Computed values

crystal  symmetry  theory  result  experiment
CrRbF$_{6}$  R-3, No. 148  PBEsol+DMFT at 600 K, paramagnetic  largest instantaneous local moment along one axis by DMFT 1.66 μB; paramagnet's largest lasting local moment along one axis by DMFT 1.00 μB; gap of the paramagnet by DMFT 0.0 eV  -
ilmenite-type manganese metastannate  R-3, No. 148  PBEsol+DMFT at 600 K, paramagnetic  largest instantaneous local moment along one axis by DMFT 4.87 μB; paramagnet's largest lasting local moment along one axis by DMFT 4.86 μB; gap of the paramagnet by DMFT 2.8 eV  -
sarcopside iron(II) orthophosphate  P2$_{1}$/c, No. 14  PBEsol+DMFT at 600 K, paramagnetic  largest instantaneous local moment along one axis by DMFT 3.90 μB; paramagnet's largest lasting local moment along one axis by DMFT 3.90 μB  -
Magnéli phase tetravanadium heptoxide  -  r2SCAN+DMFT at 600 K, paramagnetic  largest instantaneous local moment along one axis by DMFT 2.18 μB; paramagnet's largest lasting local moment along one axis by DMFT 1.93 μB  -
MoZrO$_{4}$  Cmmm, No. 65  PBEsol+DMFT at 600 K, paramagnetic  largest instantaneous local moment along one axis by DMFT 2.16 μB; paramagnet's largest lasting local moment along one axis by DMFT 1.79 μB; paramagnet's gap by DMFT 0.0 eV  -
AlNiY$_{3}$S$_{7}$  P6$_{3}$, No. 173  r2SCAN+DMFT at 600 K, paramagnetic  largest instantaneous local moment along one axis by DMFT 1.81 μB; paramagnet's largest lasting local moment along one axis by DMFT 1.72 μB; gap of the paramagnet by DMFT 2.46 eV  -
wolframite-type manganese(II) molybdate  -  PBEsol+DMFT at 600 K, paramagnetic  largest instantaneous local moment along one axis by DMFT 4.80 μB; paramagnet's largest lasting local moment along one axis by DMFT 4.78 μB; gap of the paramagnet by DMFT 2.19 eV  -
manganese(III) orthophosphate  Pnma, No. 62  PBEsol+DMFT at 600 K, paramagnetic  largest instantaneous local moment along one axis by DMFT 4.00 μB; paramagnet's largest lasting local moment along one axis by DMFT 3.93 μB; gap of the paramagnet by DMFT 1.86 eV  -
Mn$_{11}$ZnO$_{16}$  C222, No. 21  PBEsol+DMFT at 600 K, paramagnetic  largest instantaneous local moment along one axis by DMFT 4.83 μB; paramagnet's largest lasting local moment along one axis by DMFT 4.81 μB; gap of the paramagnet by DMFT 2.28 eV  -
Cu6CrO8  Fm-3m  r2SCAN+DMFT at 600 K, paramagnetic  largest instantaneous local moment along one axis by DMFT 2.28 μB; paramagnet's largest lasting local moment along one axis by DMFT 2.00 μB; gap of the paramagnet by DMFT 1.45 eV  -
nickel(II) niobate  P4$_{2}$/mnm, No. 136  r2SCAN+DMFT at 600 K, paramagnetic  largest instantaneous local moment along one axis by DMFT 1.89 μB; paramagnet's largest lasting local moment along one axis by DMFT 1.85 μB; gap of the paramagnet by DMFT 3.11 eV  NiNb2O6 (columbite-type orthorhombic, Pbcn): band gap 2.2 eV
pyrochlore Ru$_{2}$Ca$_{2}$O$_{7}$  -  PBEsol+DMFT at 600 K, paramagnetic  largest instantaneous local moment along one axis by DMFT 2.46 μB; paramagnet's largest lasting local moment along one axis by DMFT 2.06 μB; gap of the paramagnet by DMFT 0.0 eV  -